Q: What does r²SCAN give for CdZnS2 in #8?
A: The ΔEf is -0.88 eV atom⁻¹.

Q: What does r²SCAN give for La2AgZn3Ga4 in #115?
A: The ΔEf is -0.54 eV atom⁻¹.

Task: estimate the r²SCAN result for K2AgAlH6 in #139.
Answer: ΔEf -0.19 eV atom⁻¹

Q: What does r²SCAN give for Ca2YAl in #99?
A: The ΔEf is -0.14 eV atom⁻¹.

Task: estimate the r2SCAN+rVV10 result for C18H12CuKN2O2 in #2.
Answer: ΔEf -0.14 eV atom⁻¹

Q: What does r²SCAN give for PaIrAl5 in P4/mmm?
A: The ΔEf is -0.61 eV atom⁻¹.

Task: estimate the r²SCAN result for Mg2Pd4CuSb in #166.
Answer: ΔEf -0.52 eV atom⁻¹

Task: estimate the r2SCAN+rVV10 result for Ba4AlAs4 in #137.
Answer: ΔEf -1.22 eV atom⁻¹

Q: What does r²SCAN give for EuYbSn in #194?
A: The ΔEf is -0.74 eV atom⁻¹.

Task: estimate the r²SCAN result for K2Tl3OsO6 in C2/m.
Answer: ΔEf -1.19 eV atom⁻¹

Q: What does r2SCAN+rVV10 give for C6H8O4Zn in #2?
A: The ΔEf is -0.61 eV atom⁻¹.

Q: What does r²SCAN give for Sc3Pt3Zn2 in P63/mcm?
A: The ΔEf is -1.00 eV atom⁻¹.

Task: estimate the r2SCAN+U+rVV10 result for KFe2VCl8 in #2.
Answer: ΔEf -1.42 eV atom⁻¹

Q: What does r2SCAN+rVV10 give for BaMgGeSe4 in #11?
A: The ΔEf is -1.20 eV atom⁻¹.

Task: estimate the r²SCAN result for Sr6Ag3Au in #11.
Answer: ΔEf -0.30 eV atom⁻¹

Task: estimate the r²SCAN result for K3CaIr2O9 in #194.
Answer: ΔEf -1.49 eV atom⁻¹